First-principles data

Task: estimate the DFT (PBEsol) result for wurtzite ZnO containing 4.17 at.% cadmium relative to total cations (cell and ions relaxed to zero stress, one Zn$_{46}$Cd$_{2}$O$_{48}$ SQS cell, single ferroelectric domain) (remark: not checked against measurements).
Answer: piezoelectric tensor component e$_{33}$ 1.26 C/m², piezoelectric tensor component e$_{31}$ -0.65 C/m², piezoelectric tensor component e$_{15}$ -0.50 C/m² and clamped-film piezoelectric coefficient e$_{31}$,f -1.30 C/m²

Task: estimate the rev-vdW-DF2 result for H2O adsorbed on Ru(0001) precovered with 9.8 CO per nm² (1.02 nm² cell).
Answer: net QTAIM charge on the adsorbate 0.10 e, change in surface work function after adsorption -0.30 eV and top harmonic vibrational frequency of the adsorbed species 3448 1/cm

Task: estimate the HSE06 hybrid DFT result for V_N near the Si$_{3}$N$_{4}$/Si(001) interface (2.3 Å into a-Si$_{3}$N$_{4}$ from interface 2, 3 Si neighbors (E$_{F}$ = E$_{VBM}$ of Si, μ set by N$_{2}$ molecules)) (remark: one site in one model; includes a wider rearrangement of the stack; probably a metastable form; not checked against measurements).
Answer: E^f (q = -1) 4.40 eV

Task: estimate the HSE06 on r2SCAN geometries result for an O atom (bonded to 2 In and 1 Ga; 3.09 Å from the defect) at interstitial H (charge -1; as a hydroxyl; nearest metals In at 2.6 Å, In at 2.7 Å, In at 2.8 Å, In at 2.9 Å and In at 3.1 Å) in amorphous In-Ga-O with In:Ga = 3:1 (remark: such values missed their lab check; a learned potential made the glass; it may ionize in a larger cell; metals trap two of the electrons, and in HSE06 such forms are almost never as stable as charge +1).
Answer: electric quadrupole coupling constant C_Q of the O-17 nucleus 4.70 MHz

Task: estimate the ωB97X-D3(BJ) result for gaseous SeF4⁻ (doublet, anion of: selenium tetrafluoride).
Answer: Hirshfeld partial charge on selenium 0.35 e, q$_{Hirshfeld}$ per F atom -0.34 e, integrated spin density on the Se atom (Hirshfeld partitioning) 0.62 and unpaired spin population on each fluorine from Hirshfeld analysis 0.10

Task: estimate the ωB97M-V/SMD//B3LYP-D4 result for the aqueous oxidation of the Si-Si bond of SiH3-SiH3 (a cluster model of silicon) by H2O2 with NH3 (3 further explicit waters, etchant at 1 mol/L, its parts already together, multistep oxidation) (remark: this method missed its lab check).
Answer: Gibbs energy change ΔG for forming the prereaction complex from the separated reactants at 25 °C 31.1 kJ mol⁻¹, Gibbs free energy change at 25 °C from the separated reactants to transition state 1 (Si-O bond-forming step) 59.3 kJ mol⁻¹, free energy of the adduct intermediate relative to the isolated reactants at 25 °C 53.2 kJ mol⁻¹, ΔG(TS2) vs. separated reactants (Si–O forming, Si–Si and O–O breaking, 25 °C) 86.2 kJ mol⁻¹ and G(product complex) − G(separated reactants) at 25 °C -474.0 kJ mol⁻¹

Task: estimate the ωB97M-V//ωB97X-D3(BJ) result for the gas-phase dissociation Zn(SMe) → Zn + SMe (remark: not checked against measurements).
Answer: bond dissociation energy at 0 K 0.91 eV

Q: What does PBEsol ΔSCF on HSE06 geometries give for a Hf atom (bonded to 7 O at 2.03 to 2.28 Å; 6.4 Å into the orthorhombic HfO2 from the interface) in a stack of o-HfO$_{2}$(100)/a-Al$_{2}$O$_{3}$ heterostructure (remark: atoms' shifts narrowly missed their lab check; one small model of the interface; the frozen core made Hf's shifts 21% too large in test molecules)?
A: The Hf 4f core-level shift relative to the mean binding energy inside orthorhombic HfO$_{2}$ is 0.04 eV, the initial-state part of the Hf 4f shift (relative to the mean line inside the orthorhombic HfO2) is 0.04 eV and the final-state (screening) part of the Hf 4f shift (relative to the mean line inside the orthorhombic HfO2) is 0.00 eV.

Task: estimate the r2SCAN on r2SCAN+rVV10 geometries result for a surface Al atom (bonded to 6 Ni and 4 Al, and to Cl of the adsorbate; level with the adsorbate-free surface's top heavy atom) beside reacted Si2Cl6 (split into Cl5Si2 (on Ni) and Cl (on Al and Ni)) on bare NiAl(110) (coverage 1.08 per nm²) (remark: other products may be lower).
Answer: Al Bader charge (ground state) 1.77 e and Bader charge on Al in the core-hole state, including the charge of the hole 0.32 e

Q: What does rev-vdW-DF2 give for SiClI2 adsorbed on Si-terminated CoSi2(111)?
A: The net QTAIM charge on the adsorbate is -0.12 e, the ΔΦ$_{ads}$ at an area of 1.12 nm² per adsorbate is 0.09 eV and the top harmonic vibrational frequency of the adsorbed species is 462 1/cm.

Q: What does ωB97M-V/C-PCM//B3LYP-D4 give for the NH$_{3}$-facilitated reaction of water with Si(OH)$_{3}$-F that breaks the Si–F bond in aqueous solution (3 additional explicit H₂O, etchant at 1 mol L⁻¹, associative reaction path) (remark: this method missed its lab check)?
A: The G(product complex) − G(separated reactants) at 25 °C is 1.6 kJ mol⁻¹.

Q: What does transition-state theory on r2SCAN+rVV10 give for the reaction WCl5 → WCl5* (in which the surface's Si-N bond parts) on NH$_{2}$/NH-terminated amorphous Si$_{3}$N$_{4}$ (4.3 NH$_{2}$/nm², 4.3 NH/nm²) (1.16 nm² supercell, gas pressure 10 Pa) (remark: this method missed its lab check on sticking probabilities; includes a surface proton's move; its edge-sharing tetrahedra may be unusually reactive; one patch of a glass that a learned potential made; the product can fall back, so it assumes a further step that takes 1 s; the slab has a lower form; with estimated vibrations)?
A: The log10 of the site-normalised net rate (s⁻¹) at 150 °C, parallel reactions not considered is -6.8, the log10 of the site-normalised net rate (s⁻¹) at 250 °C, parallel reactions not considered is -5.5, the log10 of the site-normalised net rate (s⁻¹) at 350 °C, parallel reactions not considered is -4.7 and the log10 of the site-normalised net rate (s⁻¹) at 450 °C, parallel reactions not considered is -4.2.

Task: estimate the LAK result for L12 HfIr$_{3}$ (remark: not checked against measurements).
Answer: Sharvin conductance per unit area through the (001) plane 0.866 ×10¹⁵ S/m², Sharvin conductance per unit area through the (110) plane 0.832 ×10¹⁵ S/m², Sharvin conductance per unit area through the (111) plane 0.839 ×10¹⁵ S/m² and average Sharvin conductance per unit area over all plane orientations 0.846 ×10¹⁵ S/m²

Task: estimate the HISS + one-dimensional multiphonon theory with HSE06 coupling result for Rh at an interstitial site in monoclinic hafnium dioxide (net magnetization 0 μB (q = +1), 1 μB (q = 0)) (remark: one charge is never the lowest (negative U); a lower electronic state was found; other routes probably dominate; such values missed their lab check badly, and real capture can be far faster).
Answer: electron capture cross section by direct multiphonon emission at 300 K for the defect in charge state +1 3.5e-17 cm²

Task: estimate the r2SCAN meta-GGA result for V_O in a TiN(111)/m-HfO$_{2}$(001)/TiN(111) stack (mixed Hf/Ti site (1 Hf, 3 Ti), 0.9 Å from the electrode's outermost plane at interface 2, 6.3×10¹³ cm⁻²) (remark: one site in one model).
Answer: Bader electrons gained by the electrode from the defect 0.81 and shortest Hf-Ti distance across the vacancy 2.84 Å

Task: estimate the r2SCAN on r2SCAN+rVV10 geometries result for a C atom (in CH3; bonded to 3 H, and to Al of the surface; one of 2 alike) of reacted GaMe3 (split into CH3Ga (on Al and N) and 2 × CH3 (on Al)) on clean AlN(10$\bar{1}$0) (1.08 nm⁻² coverage) (remark: other products may be lower).
Answer: C Bader charge (ground state) -0.68 e, Bader charge on C in the core-hole state, including the charge of the hole -1.35 e, screening electrons gained by the adsorbate with the core hole (Bader count, which overstates charge transfer) 0.19 and max–min spread in initial-state C 1s chemical shifts among like atoms 0.12 eV

Task: estimate the scalar-relativistic r2SCAN result for an isolated pair of neutral Br and Ba atoms (lowest electronic state found, the interaction energy over the bare nuclei's repulsion) (remark: not checked against measurements).
Answer: screening function of the repulsive pair potential at 0.3 Å 0.120, screening function of the repulsive pair potential at 0.35 Å 0.0952, screening function of the repulsive pair potential at 0.4 Å 0.0747, screening function of the repulsive pair potential at 0.45 Å 0.0596, screening function of the repulsive pair potential at 0.5 Å 0.0486 and screening function of the repulsive pair potential at 0.6 Å 0.0338

Task: estimate the LAK on r2SCAN geometries result for an O atom (bonded to 2 Ga and 2 Zn; 2.84 Å from the defect) at an O vacancy (charge 0; the missing O was bonded to 1 In, 1 Ga and 1 Zn; nearest metals In at 1.7 Å, Ga at 1.7 Å, Zn at 2.4 Å, Ga at 3.0 Å and Zn at 3.7 Å) in low-density amorphous InGaZnO$_{4}$ (4.75 g/cm³) (remark: such values missed their lab check; a learned potential made the glass).
Answer: electric quadrupole coupling constant C_Q of the O-17 nucleus 2.80 MHz

Task: estimate the r2SCAN meta-GGA result for Ti at the Σ5 (310)[001] symmetric tilt grain boundary in fcc Ir (segregant areal density 1.07 nm^-2) (remark: this method missed its lab check).
Answer: minimum segregation energy over all sites, relative to the most stable bulk Ir site (negative if bound) -0.24 eV

Q: What does scalar-relativistic PBE0 give for a pair of neutral Ru and Ag atoms in vacuum (collision: head-on, energy: CM frame, electronic state: lowest found) (remark: not checked against measurements)?
A: The r$_{min}$(E = 1 eV) is 2.031 Å, the r$_{min}$(E = 3 eV) is 1.908 Å, the r$_{min}$(E = 10 eV) is 1.692 Å, the r$_{min}$(E = 30 eV) is 1.442 Å, the r$_{min}$(E = 100 eV) is 1.163 Å and the r$_{min}$(E = 300 eV) is 0.923 Å.

Task: estimate the transition-state theory on optB88-vdW//r2SCAN+rVV10 result for tricarbonyl(1,3-cyclohexadiene)ruthenium adsorbed on clean TiN(100) (1.16 nm² supercell, gas pressure 10 Pa) (remark: not checked against measurements).
Answer: log10 θ$_{eq}$ of the intact molecule at 250 °C, neglecting reactions -3.7

Q: What does r2SCAN meta-GGA give for an O atom (bonded to 2 In and 1 Ga; 3.47 Å from the defect) at an O vacancy holding one H (charge -1; as H on metal; the missing O was bonded to 3 In and 1 Zn; nearest metals Zn at 1.9 Å, In at 2.2 Å, In at 2.2 Å, In at 2.8 Å and Zn at 3.5 Å) in a-InGaZnO (In:Ga:Zn = 2:1:1) (remark: such values missed their lab check; a learned potential made the glass; it may ionize in a larger cell; metals trap two of the electrons, and in HSE06 such forms are almost never as stable as charge +1)?
A: The electric quadrupole coupling constant C_Q of the O-17 nucleus is 4.05 MHz and the η$_{Q}$ is 0.32.

Task: estimate the r2SCAN meta-GGA result for an Ag atom inserted into amorphous Ti$_{35}$Al$_{15}$N$_{50}$ (relaxed from the largest voids, site-averaged) (remark: a learned potential made the glass).
Answer: Bader charge of Ag at rest -0.11 e, V$_{Bader}$(Ag) at the energy minimum 18.8 Å3, magnetic moment of Ag at its equilibrium site 0.0 μ_B and nearest-neighbour distance from Ag at its equilibrium position 2.29 Å

Task: estimate the r2SCAN+rVV10 result for cation–anion codoped Pca2₁ ZrO$_{2}$ (Gd on 3.12% of cation sites, F on 1.56% of anion sites) (stress-free cell, one SQS of composition Zr$_{31}$GdO$_{63}$F, uniform +P to -P reversal, polar ↔ spacer layers).
Answer: mean distance moved by the anions relative to the cations 0.570 Å and path-averaged dynamical charge of the anion -1.95 e